Relaxed structures from a DFT study of RuCpEt(CO)2 adsorbed on bare Ru(0001)

They can include metastable forms and reference structures, such as a clean host or a free molecule. Learned potentials proposed many of the starting structures, and made any amorphous part.

A slab (C9H10O2Ru65), relaxed in r2SCAN+rVV10 with the first 32 atoms held:
86
Lattice="10.788 0 0 -5.394 9.3427 0 0 0 27" pbc="T T F"
Ru 0 1.557 5
Ru 2.697 1.557 5
Ru 5.394 1.557 5
Ru 8.091 1.557 5
Ru -1.349 3.893 5
Ru 1.349 3.893 5
Ru 4.045 3.893 5
Ru 6.743 3.893 5
Ru -2.697 6.229 5
Ru 0 6.229 5
Ru 2.697 6.229 5
Ru 5.394 6.229 5
Ru -4.045 8.564 5
Ru -1.349 8.564 5
Ru 1.349 8.564 5
Ru 4.045 8.564 5
Ru 1.349 0.779 7.126
Ru 4.045 0.779 7.126
Ru 6.743 0.779 7.126
Ru 9.44 0.779 7.126
Ru 0 3.114 7.126
Ru 2.697 3.114 7.126
Ru 5.394 3.114 7.126
Ru 8.091 3.114 7.126
Ru -1.349 5.45 7.126
Ru 1.349 5.45 7.126
Ru 4.045 5.45 7.126
Ru 6.743 5.45 7.126
Ru -2.697 7.786 7.126
Ru 0 7.786 7.126
Ru 2.697 7.786 7.126
Ru 5.394 7.786 7.126
Ru 2.709 1.553 9.249
Ru -1.338 3.885 9.246
Ru 1.357 3.887 9.239
Ru 4.054 3.889 9.248
Ru 6.753 3.889 9.249
Ru -2.701 6.236 9.242
Ru 0.012 6.224 9.248
Ru 5.412 6.209 9.211
Ru -4.04 8.564 9.226
Ru 4.041 8.567 9.223
Ru 0.008 1.554 9.259
Ru 5.402 1.554 9.257
Ru 8.105 1.557 9.264
Ru 2.715 6.227 9.257
Ru -1.346 8.559 9.255
Ru 1.361 8.557 9.254
Ru 1.396 0.823 11.29
Ru 4.065 0.778 11.298
Ru 6.734 0.786 11.297
Ru 9.422 0.801 11.328
Ru 0.023 3.124 11.287
Ru 2.7 3.114 11.289
Ru 5.408 3.103 11.291
Ru 8.09 3.094 11.287
Ru -1.306 5.421 11.311
Ru 1.365 5.449 11.288
Ru 4.045 5.439 11.298
Ru 0.042 7.808 11.287
Ru 2.669 7.771 11.286
Ru 6.701 5.453 11.364
Ru -2.692 7.821 11.395
Ru 5.395 7.789 11.35
C -2.702 6.383 12.849
C 5.152 8.561 13.101
O -1.768 5.743 13.389
O 9.959 0.147 13.608
H 2.119 0.139 13.668
Ru 6.335 6.988 13.756
H 3.82 5.295 13.945
H 6.184 3.999 14.058
H -1.294 8.157 14.343
C 4.688 5.597 14.52
C -3.374 8.76 14.491
C 5.933 4.908 14.586
C -2.011 8.499 15.092
H -4.064 9.21 15.206
C 4.771 6.733 15.379
H 3.781 0.083 15.523
C 6.787 5.618 15.485
H 3.996 7.468 15.534
H -2.986 5.352 15.734
H -2.033 7.75 15.887
C 6.058 6.732 15.98
H 6.429 7.467 16.676
